Calculated properties

## Hf6PdIn2 (space group P-62m)
BEEF-vdW results
density of states within about 0.4 eV of the Fermi level: 0.963 states/eV per atom

## mullite-type Bi2Al4O9, Bi-site Ti (Ti_{Bi}), site fraction 1/4
r2SCAN+D3(BJ)-ATM results
remark: doubtful
calculated widest gap near the Fermi level: 2.398 eV

## AuHS (space group No. 39), ultrathin sheet, 1 monolayer
HSE06+BSE results
binding energy of the lowest direct exciton: 0.897 eV
energy of the lowest bright exciton: 2.083 eV

## ZrCuAgSi2 (space group No. 22)
HSE06 results
density of states within about 0.4 eV of the Fermi level: 0.187 states/eV per atom

## rhombohedral BiAlO3
HSEsol results
calculated widest gap near the Fermi level: 4.049 eV
calculated gap between filled and empty levels: 4.049 eV

## SrRh2Zn, (11-20) film, about 11 Å thick (on the ordered crystal's own axes), with Co for the outermost Rh
r²SCAN results
density of states within about 0.2 eV of the Fermi level: 0.452 states/eV per atom
spin polarisation near the Fermi level: -10.87 %
largest spin moment on one atom: 1.915 μB

## Y3Pt2Zn9 (space group No. 12), neutral vacant Y site (Va_{Y}) (next to 2 Pt and 14 Zn), 28-atom supercell, referenced to the pure elements
r²SCAN results
defect formation energy: 3.42 eV

## (010) CdZnSeTe surface (space group No. 9), 4.3 Å thick film
PBEsol results
surface energy: 0.27 J/m2